Simulation summary

Formula & Symmetry & Method & Calculated least direct gap with spin-orbit coupling [eV] \\
\hline
rhombohedral TlScB$_2$O$_6$ & R$\bar{3}$, rhombohedral & r2SCAN meta-GGA & 3.41 \\
monoclinic Au$_2$B$_2$SeS$_3$ & C2, monoclinic & r2SCAN meta-GGA & 1.79 \\
triclinic Au$_2$SCl$_2$ & P$\bar{1}$, triclinic & r2SCAN+rVV10 & 0.90 \\
BiN2F3 & P21/m & r2SCAN+rVV10 & 4.80 \\
monoclinic In$_2$BiNaCl$_6$ & P2$_1$/c, monoclinic & r2SCAN+rVV10 & 2.29 \\
trigonal Pb$_3$As$_2$Se$_6$ & P$\bar{3}$, trigonal & r2SCAN+rVV10 & 0.93 \\
trigonal CdHgSrF$_6$ & P$\bar{3}$1c, trigonal & r2SCAN meta-GGA & 3.27 \\
orthorhombic ScLaTe$_3$ & Pnma, orthorhombic & r2SCAN+rVV10 & 0.70 \\
triclinic C$_4$H$_6$AuClN$_2$ & P$\bar{1}$, triclinic & r2SCAN+rVV10 & 3.39 \\
triclinic HfK$_4$S$_4$ & P$\bar{1}$, triclinic & r2SCAN+rVV10 & 3.55 \\
Ta2NbO7F & Cmmm & r2SCAN meta-GGA & 2.94 \\
orthorhombic MgTeO$_4$ & Pbcn, orthorhombic & r2SCAN meta-GGA & 2.80 \\